With HSE06 on r2SCAN geometries, we obtain for an O atom (bonded to 1 In, 1 Ga and 1 Zn; to 2 In, 1 Ga and 1 Zn without the defect; 2.54 Å from the defect) at an O vacancy holding two H (charge +2; as one H on metal and a hydroxyl; the missing O was bonded to 2 In and 1 Zn; nearest metals In at 2.0 Å, In at 2.3 Å, Zn at 2.7 Å, Ga at 3.4 Å and Ga at 3.6 Å) in InGaZnO₄ in the amorphous state (remark: such values missed their lab check; a learned potential made the glass; the structure isn't a minimum in HSE06) a quadrupole coupling C_Q of ¹⁷O of 4.09 MHz.